HSE06 + SOC run on RhAsTe (space group P2_13, #198), mobile holes (h⁺) finished: S (900 K, doping 1e+18 cm⁻³) = 519 μV K⁻¹, S (900 K, doping 1e+19 cm⁻³) = 488 μV K⁻¹, S (900 K, doping 1e+20 cm⁻³) = 298 μV K⁻¹, S (900 K, doping 1e+21 cm⁻³) = 129 μV K⁻¹
r²SCAN + SOC run on MgSb2Se4 (space group C2/m, #12), mobile holes (h⁺) (remark: The undoped crystal's own electrons and holes change the coefficient by 10 μV/K or more up to 10¹⁸ per cm³ at 900 K, and the second set's often at heavier doping and lower temperature too. Those values hang on the gap, and on giving electrons and holes the same relaxation time. r2SCAN usually makes a gap too narrow. HSE06 gives these bands a gap of 1.21 eV) finished: S (900 K, doping 1e+18 cm⁻³) = 534 μV K⁻¹, S (900 K, doping 1e+19 cm⁻³) = 438 μV K⁻¹, S (900 K, doping 1e+20 cm⁻³) = 249 μV K⁻¹, S (900 K, doping 1e+21 cm⁻³) = 112 μV K⁻¹
r²SCAN + SOC run on Zn2InTaN4 (space group Pmn2_1, #31), mobile holes (h⁺) finished: S (900 K, doping 1e+18 cm⁻³) = 752 μV K⁻¹, S (900 K, doping 1e+19 cm⁻³) = 554 μV K⁻¹, S (900 K, doping 1e+20 cm⁻³) = 359 μV K⁻¹, S (900 K, doping 1e+21 cm⁻³) = 182 μV K⁻¹
r²SCAN + SOC run on MgSc2HfO6 (space group R3, #146), CB electrons finished: S (900 K, doping 1e+18 cm⁻³) = -896 μV K⁻¹, S (900 K, doping 1e+19 cm⁻³) = -697 μV K⁻¹, S (900 K, doping 1e+20 cm⁻³) = -499 μV K⁻¹, S (900 K, doping 1e+21 cm⁻³) = -300 μV K⁻¹